Computed values

Q: What does rev-vdW-DF2 give for the reaction Rh(CH2CHCH2)(CO)2* → Rh(CO)2* + CH2CHCH2* on Si-terminated MnP-type RhSi(011) (axes b < a < c) precovered with 7.6 I per nm² (1.58 nm² cell) (remark: this method missed its lab check on clean surfaces' barriers; the surface itself rearranges; the layer rearranges into a higher form than its reference, and a lower one may exist; only an estimate, as no saddle converged; it binds differently on the clean surface)?
A: The transition-state destabilisation relative to the clean surface, both energies referenced to the gas (positive = less stable) is 4.40 eV.

Task: estimate the rev-vdW-DF2 result for NiCl$_{2}$* + H* → NiCl* + HCl* on Ni/Si-terminated NiSi(111) with 2.6 H/nm² precoverage (A = 1.16 nm²) (remark: this method missed its lab check on clean surfaces' barriers; the layer rearranges into a higher form than its reference, and a lower one may exist; the clean surface's value is doubtful; the barrier may be too low, as DFT didn't follow the whole path).
Answer: transition-state destabilisation relative to the clean surface, both energies referenced to the gas (positive = less stable) 0.53 eV